DFT results

a vacuum-separated ZrO₂ (100) slab containing 6 cation layers and constructed from the monoclinic structure (space group P21/c) (2 NH₃ adsorbed on each surface per 28 Å² cell) was studied in HSE06 on r2SCAN+rVV10 geometries (remark: not checked against measurements; sensitive to the arrangement of H; the k-mesh can miss a band edge), where its electron affinity from the bulk CBM, averaged over both surfaces equals -0.08 eV.
Within one-shot HSE06 on r2SCAN+rVV10 orbitals and geometries, a free-standing (100) slab of polar orthorhombic (Pca21) HfO₂ with 6 cation layers (polar axis along c, 2 HCl adsorbed on each surface per 25 Å² cell) (remark: not checked against measurements; sensitive to the arrangement of H; the k-mesh can miss a band edge) is found to have an electron affinity from the bulk CBM, averaged over both surfaces of 3.32 eV.
Within r2SCAN+rVV10, a vacuum-separated Hf₀.₅Zr₀.₅O₂ (100) slab containing 6 cation layers and constructed from the monoclinic structure (space group P21/c) (alternating Hf/Zr layers, NH substituted for O at 1 site(s) per 27 Å² cell on each side) (remark: not checked against measurements; sensitive to the arrangement of H; the k-mesh can miss a band edge) is found to have an electron affinity from the bulk CBM, averaged over both surfaces of 2.08 eV.
Within r2SCAN+rVV10, free-standing TiO₂ in the rutile structure (P42/mnm, (101) slab, thickness = 6 cation layers) (2×1 supercell, 2 HCl adsorbed on each surface per 50 Å² cell) (remark: not checked against measurements; sensitive to the arrangement of H; the k-mesh can miss a band edge) is found to have an electron affinity from the bulk CBM, averaged over both surfaces of 5.82 eV.